DFT results

Sc₄C₂SbHF [#186] by r2SCAN meta-GGA -> bulk modulus B0 115 GPa
Ti₃SrSiN₂ [#129] by r2SCAN meta-GGA -> bulk modulus B0 75 GPa
Ni3Ta7O20 [P-1] by r2SCAN meta-GGA -> bulk modulus B0 178 GPa
ordered In₀.₅Ga₀.₅N [#156] by r2SCAN meta-GGA -> bulk modulus B0 161 GPa
ZrCrGe [Pnma] by r2SCAN meta-GGA -> bulk modulus B0 122 GPa
MgGd₂SiO₆ [#14] by r2SCAN meta-GGA -> bulk modulus B0 183 GPa
CrFeCa₆N₆ [#38] by r2SCAN meta-GGA -> bulk modulus B0 94 GPa
LiP3 [Pmn21] by r²SCAN+rVV10 -> bulk modulus B0 30 GPa
PdCuTe [#129] by DFT (PBEsol) -> bulk modulus B0 120 GPa
Co₃FeTi₂Ge₂ [#224] by r2SCAN meta-GGA -> bulk modulus B0 189 GPa
ordered Cs₃In₀.₅Ga₀.₅Nb₄W₄O₂₄ [#1] by r²SCAN+U -> bulk modulus B0 100 GPa
Cu₇V₁₀Mg [#12] by r2SCAN meta-GGA -> bulk modulus B0 141 GPa
WMnYNaO₆ [#2] by r2SCAN meta-GGA -> bulk modulus B0 143 GPa
Sc4CoNi4Si [P4/m] by r2SCAN meta-GGA -> bulk modulus B0 120 GPa
Bi₂Ta₂N [#164] by r2SCAN meta-GGA -> bulk modulus B0 51 GPa
TcNiSbO₇ [#147] by r²SCAN+U+rVV10 -> bulk modulus B0 59 GPa
CeBa₂N₂ [#166] by r²SCAN+U -> bulk modulus B0 29 GPa
PbCuSm [#186] by r2SCAN meta-GGA -> bulk modulus B0 75 GPa
ZnBa₃O [#62] by r2SCAN meta-GGA -> bulk modulus B0 31 GPa
Zr₇Li₈N₁₂ [#12] by r2SCAN meta-GGA -> bulk modulus B0 157 GPa
Ti₂GaNaO₆ [#63] by r²SCAN+rVV10 -> bulk modulus B0 87 GPa
Ca3PbSe4 [I4/mmm] by r²SCAN+rVV10 -> bulk modulus B0 54 GPa
ZnZr₆Sb [#225] by r²SCAN+rVV10 -> bulk modulus B0 107 GPa
Mo2C [Pnnm] by r2SCAN meta-GGA -> bulk modulus B0 307 GPa [experiment: Mo2C (phase not stated): bulk modulus = 307 GPa]